DFT results

MgPtScSi (P6<sub>3</sub>mc) / MACE-MPA-0 (machine-learned potential) / incompressibility 123 GPa
cobalt metastannate (CoSnO<sub>3</sub>) (R32) / SevenNet-l3i5 (machine-learned potential) / incompressibility 146 GPa
Fe<sub>2</sub>PdRu (P4/mmm) / MACE-MPA-0 (machine-learned potential) (remark: not the ground state) / incompressibility 167 GPa
AgAu<sub>2</sub>Pt<sub>3</sub> (Amm2) / GGA-PBEsol / incompressibility 216 GPa
GeI<sub>2</sub>La<sub>2</sub> (C2/m) / PET-OMAD-S+D3(BJ) (machine-learned potential) / incompressibility 28 GPa
AsCd<sub>2</sub>I (R3m) / PET-OMat-S (machine-learned potential) / incompressibility 17 GPa
AlCdInO<sub>4</sub> (R3m) / GGA-PBEsol / incompressibility 167 GPa
C<sub>4</sub>Nb<sub>3</sub>Ta<sub>2</sub>Ti<sub>3</sub> (P3m1) / PET-OMAD-S (machine-learned potential) / incompressibility 177 GPa
HfSc3N4 (Pm-3m) / PET-MAD-S 1.6 (machine-learned potential) / incompressibility 223 GPa
GeSi9 (Cm) / PET-MAD-S 1.6 (machine-learned potential) / incompressibility 86 GPa
Al<sub>5</sub>CoPt<sub>3</sub>Ru (Amm2) / PET-OMat-S (machine-learned potential) / incompressibility 182 GPa
AlAs<sub>4</sub>B<sub>3</sub> (P-43m) / PET-OMat-S (machine-learned potential) / incompressibility 104 GPa
Ge<sub>2</sub>TaTi (Amm2) / GGA-PBEsol / incompressibility 156 GPa
Co3NiO6 (R3) / SevenNet-l3i5 (machine-learned potential) / incompressibility 155 GPa
AgLaMg<sub>2</sub> (Fm-3m) / GGA-PBEsol / incompressibility 50 GPa
HgSeTe<sub>2</sub>Zn<sub>2</sub> (P3m1) / GGA-PBEsol / incompressibility 50 GPa
ordered GaTe<sub>0.125</sub>S<sub>0.125</sub>Se<sub>0.75</sub> (Cm) / PET-OMat-S+D3(BJ) (machine-learned potential) / incompressibility 30 GPa
Ga4AlSb5 (Imm2) / GGA-PBE / incompressibility 45 GPa
Sc2AlGaN4 (Cm) / GGA-PBE / incompressibility 198 GPa
C<sub>3</sub>Ge<sub>3</sub>Pb<sub>2</sub>Si<sub>4</sub> (Cm) / PET-OMat-S (machine-learned potential) / incompressibility 46 GPa
Ge<sub>2</sub>N<sub>4</sub>Sn (Imma) / PET-OMat-S (machine-learned potential) / incompressibility 184 GPa
ordered Ba<sub>0.5</sub>Sr<sub>0.5</sub>Ga<sub>1.5</sub>Al<sub>0.5</sub> (P3m1) / GGA-PBEsol / incompressibility 42 GPa
ordered In<sub>0.125</sub>Ga<sub>0.875</sub>Se (Pm) / PET-MAD-S 1.6+D3(BJ) (machine-learned potential) / incompressibility 32 GPa
ordered Hg<sub>0.5</sub>Cd<sub>0.5</sub>Te (I-42d) / GGA-PBEsol / incompressibility 42 GPa